Computed values

With ωB97X-D3(BJ), we obtain for gaseous MnO3Cl⁻ (doublet, anion of: chlorotrioxomanganese) a largest O-Mn-O angle of 118 degrees.